With PET-OMat-S (machine-learned potential), we obtain for a neutral Sb-on-As antisite (site 3 of 4) in Ga2AlAs2Sb [Pm] (24-atom cell, from the pure elements) a defect formation enthalpy ΔHf of 0.5 eV. Calculations on neutral Pt_Sn in SnAlPt5 [P4/mmm] (28-site supercell, all Δμ = 0 relative to the elemental phases) with AM05 (remark: doubtful: it includes the strain energy of another functional's geometry) yield a defect formation enthalpy ΔHf of 2.1 eV. Calculations on neutral N_i in cubic Yb4As3 (28-atom simulation cell, As-rich chemical potentials) with DFT-r2SCAN yield a defect formation enthalpy ΔHf of 1.9 eV. With DFT-HSE06, we obtain for neutral Mg_Pt (next to 4 Mo and 8 Pt) in Pt6MoMg [P4/mmm] (32-site supercell, all Δμ = 0 relative to the elemental phases) (remark: doubtful: it includes the strain energy of another functional's geometry) a defect formation enthalpy ΔHf of -0.5 eV. Calculations on a neutral Mn vacancy in MnGa2O4 [I-4] (35-atom cell, from the pure elements) with r2SCAN+rVV10 yield a defect formation enthalpy ΔHf of 4.3 eV. With DFT (LDA), we obtain for a neutral Sb vacancy in Bi2SbSe3 [P-3m1] (36-atom cell, from the pure elements) (remark: doubtful: it includes the strain energy of another functional's geometry) a defect formation enthalpy ΔHf of 1.9 eV. Calculations on a neutral Se vacancy (site 3 of 4) in TlSbSe2 [P1] (32-atom cell, from the pure elements) with SCAN+rVV10 (remark: doubtful: it includes the strain energy of another functional's geometry) yield a defect formation enthalpy ΔHf of 1.5 eV. With DFT-HSE06, we obtain for a neutral Cu interstitial in La5YSb6 [C2/m] (36-atom cell, from the pure elements) (remark: doubtful: it includes the strain energy of another functional's geometry) a defect formation enthalpy ΔHf of -0.1 eV. Calculations on neutral V_O in LaOH [F-43m] (24-site supercell, all Δμ = 0 relative to the elemental phases) with DFT-PBEsol yield a defect formation enthalpy ΔHf of 6.5 eV. Calculations on neutral Si_Cu (next to 2 Cu and 1 Si) in Cu4Ca3Si2 [C2/m] (27-site supercell, all Δμ = 0 relative to the elemental phases) with vdW-DF3-opt2 (remark: doubtful: it includes the strain energy of another functional's geometry) yield a defect formation enthalpy ΔHf of -0.8 eV. With DFT-r2SCAN, we obtain for a neutral Co vacancy in NbCoAl5 [P4/mmm] (28-atom cell, from the pure elements) a defect formation enthalpy ΔHf of 1.9 eV. Calculations on a neutral He interstitial in Ca2CoNiN2 [Pmmm] (24-atom cell, from the pure elements) with DFT-PBEsol (remark: doubtful) yield a defect formation enthalpy ΔHf of 1.9 eV.